DFT results

An O atom (neighbours Ga at 1.92 Å (which has 6 O), Zn at 1.95 Å (4 O), In at 2.04 Å (6 O); 3.36 Å from the defect) at an O vacancy holding two H (charge 0; as two H on metals; the missing O was bonded to 3 In and 1 Zn; nearest metals In at 2.1 Å, In at 2.1 Å, In at 2.1 Å, In at 3.3 Å and In at 3.8 Å) in amorphous InGaZnO_x (In/Ga/Zn molar ratio 4/1/1) was studied in LAK on r²SCAN geometries (remark: such values missed their lab check; a learned potential made the glass; includes a lasting rearrangement of the glass; the sign means little, as η is near 1), where its oxygen-17 quadrupolar coupling C_Q equals 4.00 MHz and its EFG asymmetry parameter η equals 0.95. Within rev-vdW-DF2, MoO adsorbed on Mo(321) with an Si precoverage of 16.2 nm⁻² (A = 1.11 nm²) is found to have a net adsorbate charge (Bader partitioning of the electron density) of -0.75 e, a ΔΦ_ads of -0.02 eV and a highest harmonic vibrational frequency of the adsorbate of 613 cm-1. Within scalar-relativistic r²SCAN, an isolated pair of neutral Mg and Y atoms (lowest electronic state found, spin-unrestricted) is found to have a ⟨S²⟩ at 3 Å of 1.39. The reaction O-H* + Mo(MeCp)(CO)2(NO) → O-Mo(CO)2(NO)* + MeCpH (Mo(MeCp)(CO)2(NO) = dicarbonyl(methylcyclopentadienyl)(nitrosyl)molybdenum) at a full inhibitor layer of bis(dimethylamino)dimethylsilane (bound by SiMe2(NMe2)2 + H* → SiC4H12N* + C2H7N; 1.8 per nm²), less one molecule per cell, on OH-terminated amorphous Al₂O₃ (7.2 OH nm⁻²) (supercell area 1.11 nm², p_gas = 10 Pa) was studied in transition-state theory on ωB97M-V//r²SCAN+rVV10 (remark: not checked against measurements; one patch of a glass that a learned potential made; the slab has a lower form; with estimated vibrations), where its log₁₀ of the net reaction rate per surface site (s⁻¹) at 150 °C, side reactions ignored equals -8.8, its log₁₀ of the net reaction rate per surface site (s⁻¹) at 250 °C, side reactions ignored equals -7.5 and its log₁₀ of the net reaction rate per surface site (s⁻¹) at 350 °C, side reactions ignored equals -6.7.